{"formula": "4H-SiC", "sg": "P6_3mc", "case": "Mg-for-Si substitution adjacent to an O-for-C substitution, 4H polytype, charge -1, spin 1/2, on the hexagonal site of C and the quasi-cubic site of Si, about Cs symmetry, nucleus: Si with 3 C at 1.84 Å, with the most spin", "xc": "HSE06 hybrid DFT", "remark": "the isotropic part lacks core polarization", "²⁹Si isotropic hyperfine coupling constant [MHz]": -105, "A_dip(²⁹Si) (A∥ = A_iso + 2A_dip) [MHz]": -52.2}
{"formula": "β-Si3N4", "sg": "P6_3/m", "case": "Ir-for-Si substitution, charge 0, spin 1/2, about Cs symmetry, nucleus: Si with 4 N at 1.69 to 1.74 Å, 3.13 Å from the atom with the most spin, mean of 2 alike", "xc": "r2SCAN on HSE06 geometries", "remark": "the isotropic part lacks core polarization", "²⁹Si isotropic hyperfine coupling constant [MHz]": -28.3, "A_dip(²⁹Si) (A∥ = A_iso + 2A_dip) [MHz]": -1.94}
{"formula": "diamond cubic Si", "case": "substitutional Se impurity adjacent to the F interstitial, charge 0, spin 1/2, about Cs symmetry, nucleus: Si with 4 Si at 2.36 to 2.37 Å, 5.83 Å from the atom with the most spin, mean of 6 alike", "xc": "HSE06 hybrid DFT", "remark": "probably depends on the cell's size; sensitive to the k-mesh; the isotropic part lacks core polarization", "²⁹Si isotropic hyperfine coupling constant [MHz]": -20.3, "A_dip(²⁹Si) (A∥ = A_iso + 2A_dip) [MHz]": -0.26}
{"formula": "zircon-type HfSiO4", "case": "Co-for-Hf substitution, charge +1, spin 3, about C1 symmetry, nucleus: Si with 4 O at 1.59 to 1.67 Å, 3.34 Å from the atom with the most spin", "xc": "DD-PBE0 on HSE06 geometries", "remark": "a lower, rearranged state exists; the ground state is unsure; the isotropic part lacks core polarization", "²⁹Si isotropic hyperfine coupling constant [MHz]": 4.88, "A_dip(²⁹Si) (A∥ = A_iso + 2A_dip) [MHz]": -0.26}